{"compound": "gaseous GeN", "system": "name: germanium mononitride", "method": "binary-encounter-Bethe (BEB) theory on Hartree-Fock orbitals with an ωB97M-V threshold", "remark": "not checked against measurements", "Maxwellian electron-impact ionization rate coefficient at Te = 2 eV [m³/s]": 2.1e-16, "Maxwellian electron-impact ionization rate coefficient at Te = 3 eV [m³/s]": 1.5e-15, "Maxwellian electron-impact ionization rate coefficient at Te = 5 eV [m³/s]": 8.8e-15, "Maxwellian electron-impact ionization rate coefficient at Te = 10 eV [m³/s]": 4e-14}
{"compound": "gaseous NbEtCl4", "system": "name: tetrachloro(ethyl)niobium", "method": "ωB97X-D3(BJ)", "center–ligand internuclear distance R(Nb–C) [Å]": 2.139, "shortest Nb–Cl bond length (central atom to ligand) [Å]": 2.254, "longest center-to-ligand Nb–Cl distance [Å]": 2.309, "C-Nb-Cl bond angle (min.) [°]": 84, "largest C–Nb–Cl bond angle [°]": 120, "Cl-Nb-Cl bond angle (min.) [°]": 92}
{"compound": "amorphous Al2O3 with 7.2 OH per nm²", "system": "reaction O-H* + PH2(tBu) → O-PH(tBu)* + H2 (PH2(tBu) = (tert-butyl)phosphine), 1.11 nm² cell", "method": "rev-vdW-DF2//r2SCAN+rVV10", "remark": "r2SCAN+rVV10 missed its lab check on barriers; a lower path may exist; one patch of a glass that a learned potential made; the slab has a lower form", "activation barrier relative to the adsorbed state [eV]": 2.47, "TS energy relative to separated reactants [eV]": 1.61}
{"compound": "orthorhombic NbCoSi", "space_group": "Pnma, no. 62", "system": "r2SCAN cell and atomic positions, with c > a > b", "method": "LAK", "ρ₀λ product along a (constant mean free path approximation) [×10⁻¹⁶ Ω m²]": 66.2, "ρλ along the b axis at constant λ [×10⁻¹⁶ Ω m²]": 33.9, "(ρ₀λ)_c, constant mean free path [×10⁻¹⁶ Ω m²]": 42.7, "ρλ product (constant mean free path, from the direction-averaged conductivity) [×10⁻¹⁶ Ω m²]": 44.1}
{"compound": "CrB-type YSi", "space_group": "Cmcm, no. 63", "system": "at the r2SCAN equilibrium geometry, lattice constants ordered c < a < b", "method": "r²SCAN", "ρ₀λ product along a (constant mean free path approximation) [×10⁻¹⁶ Ω m²]": 58.8, "ρλ along the b axis at constant λ [×10⁻¹⁶ Ω m²]": 33.4, "(ρ₀λ)_c, constant mean free path [×10⁻¹⁶ Ω m²]": 8.20, "ρλ product (constant mean free path, from the direction-averaged conductivity) [×10⁻¹⁶ Ω m²]": 17.8}
{"compound": "reaction Hhfac* → hfac* + H* on Rh(211)", "system": "Hhfac: hexafluoroacetylacetone (enol), hfac: hexafluoroacetylacetonate", "method": "optB88-vdW//rev-vdW-DF2", "remark": "the same calculation in rev-vdW-DF2 missed its lab check", "Ea from the adsorbed reactant [eV]": 0.91, "ETS relative to the gas-phase reactant [eV]": -1.33}
{"compound": "tetragonal Ta4N5", "space_group": "I4/m, no. 87", "system": "Al_{N} defect, lowest-energy inequivalent site, rich limits bounded by the elemental phases or spontaneous vacancy formation, competing compounds not considered", "method": "r²SCAN", "remark": "not checked against measurements", "heat of solution of bulk aluminum at the Ta-rich limit [eV]": 0.79, "heat of solution of bulk aluminum at the N-rich limit [eV]": 2.36}
{"compound": "cubic diamond (C)", "system": "migration of the iron interstitial, path: the lowest for long-range travel, charge +1", "method": "HSE", "diffusion barrier [eV]": 1.13}
{"compound": "amorphous InGaZnO4 (a-InGaZnO4)", "system": "H atom (neighbours Ga at 2.09 Å (which has 3 O); nearest O at 2.67 and 2.75 Å; H at 0.774 Å) at an O vacancy holding two H (charge +1; as H2; the missing O was bonded to 2 In and 1 Ga; nearest metals In at 2.1 Å, Ga at 2.3 Å, In at 3.0 Å, Ga at 3.7 Å and Ga at 3.8 Å)", "method": "r²SCAN", "remark": "not checked against measurements; a learned potential made the glass; it may ionize in a larger cell; this form is never the stable one in HSE06", "¹H isotropic hyperfine parameter a [MHz]": -9.2, "principal value of A(¹H) with the smallest magnitude [MHz]": 9.4, "principal hyperfine parameter Aii of ¹H (second largest in magnitude) [MHz]": -18.5, "A_max(¹H) (hyperfine principal value of largest magnitude) [MHz]": -18.6}
{"compound": "a 5-atom Re cluster on W(110)", "system": "lowest form found, unreacted with the surface", "method": "RPBE", "remark": "the same calculation in r2SCAN+rVV10 missed its lab check", "average adatom–adatom binding energy per atom of the cluster, isolated-adatom reference (positive = attractive) [eV]": 0.11, "ΔE for detaching one adatom to infinite separation on the surface [eV]": 0.24, "E_f/atom, referenced to the bulk metal [eV]": 0.68, "cohesive energy per atom of the adsorbed cluster, including its bonding to the surface, vs. free atoms (positive = bound) [eV]": 6.36, "energy to split into supported clusters of 3 and 2 atoms [eV]": 0.67}
{"compound": "a-In-Ga-Zn-O (In:Ga:Zn = 2:1:2) containing an F_i defect", "system": "fluoride site in the -1 state, F–cation distances 2.18 Å (Zn), 2.30 Å (In), 2.45 Å (In), EF at the CB edge, vs. ½F2", "method": "HISS", "remark": "a learned potential made the glass; not checked against measurements; one site in one model", "ΔEf (charge -1) [eV]": -3.51}
{"compound": "the gas-phase reaction In(iBu)3 → In(iBu)2 + iBu", "method": "r2SCAN-D4//PBE0-D3(BJ)", "remark": "not checked against measurements", "BDE_298 [kJ/mol]": 220.7}
{"compound": "gas-phase dissociative electron attachment e⁻ + Zn(OH)(iPr-amd) → Zn(OH) + iPr-amd⁻", "system": "iPr-amd: N,N'-diisopropylacetamidinato", "method": "B2GP-PLYP-D3(BJ)//ωB97X-D3(BJ)", "remark": "not checked against measurements", "Eth (thermochemical, 0 K) [eV]": 1.88}
{"compound": "iridium vacancy defect at the (011)-oriented surface of MnP-type IrSi terminated by silicon atoms", "system": "unreconstructed, termination with the lowest surface energy", "method": "PBEsol + transition-state theory with r2SCAN vibrations", "remark": "the same calculation in r2SCAN missed its lab check on pure metals' adatoms; the perfect crystal would probably distort at 0 K; a lower path may exist; the crystal distorts easily, so it may depend on the cell; may not be converged with the cell's size", "log10 surface mass diffusivity δD [cm³/s], stoichiometric crystal, [100] direction, 100 °C": -56.7, "log10 surface mass diffusivity δD [cm³/s], stoichiometric crystal, [100] direction, 300 °C": -39.7, "log10 surface mass diffusivity δD [cm³/s], stoichiometric crystal, [100] direction, 400 °C": -35.0}
{"compound": "AlN(0001) with 75% of the surface Al atoms bearing NH2 and 25% bearing NH3", "system": "reaction N-H* + MoCl5 → N-MoCl4* + HCl, 1.00 nm² periodic slab model", "method": "r2SCAN+rVV10", "remark": "not checked against measurements; other bonds change too; the polar slab has an unscreened field", "ΔE_rxn (separated reactants → adsorbed products) [eV]": -2.22, "ΔEr for non-interacting reactants going to non-interacting products [eV]": -1.78, "by-product desorption energy [eV]": 0.43}
{"compound": "aqueous In-N scission with HF as the etching species (InCl2(H2O)-NH2 cluster for InN)", "system": "3 extra explicit H2O, [etchant] = 1 M, incoming ligand coordinates to the metal first", "method": "ωB97M-V/SMD//B3LYP-D4", "remark": "this method missed its lab check; the metal has fewer neighbors than in many solids, so may react far more easily than its film; the metal may hold too few waters; ωB97M-V's barriers on metals are below measured ones", "gas-phase electronic contribution to the activation free energy at 25 °C [kJ/mol]": 43.6, "ΔΔG‡_solv (continuum model, 25 °C) [kJ/mol]": 19.9, "ZPE contribution to ΔG‡ at 25 °C [kJ/mol]": -3.6, "thermal enthalpy part of the Gibbs energy barrier at 25 °C [kJ/mol]": -1.2, "entropic barrier −TΔS‡ at 25 °C [kJ/mol]": 2.1}